formula; space group; system; functional; result
PuRh; Cmcm; -; r²SCAN; "density 13.52 g/cm³; cohesive energy 4.97 eV/atom; states at Fermi level 1.04 per eV per atom"
TlBiF8; Cmmm, no. 65; -; r²SCAN; electron effective mass 1.32 m_e
LiBiMgCl6; P312, no. 149; -; r²SCAN+rVV10; electron effective mass 1.53 m_e
SrPdAs; P63/mmc, no. 194; (10-12) surface; r²SCAN; work function 3.80 eV